reaction BC* → B* + C* on Al-terminated θ-CuAl2(001) | rev-vdW-DF2 (remark: not checked against measurements) | reaction energy for separately adsorbed reactants and products 0.59 eV
otherwise clean Si(001)-2×1, strained by +3.0% in its plane, reaction Cl* + H* → HCl(g) (recombinative desorption) at neighbouring atoms of two dimers in one row (Si-Cl and Si-H), 2.51 nm² cell | rev-vdW-DF2//r2SCAN+rVV10 (remark: not checked against measurements; a bare dimer is flat rather than buckled in some state; on this stretched face a flat dimer may be lower) | reaction energy with products at infinite separation 2.58 eV | ΔE_rxn (adsorbed products, before desorption) 2.14 eV | product desorption energy 0.43 eV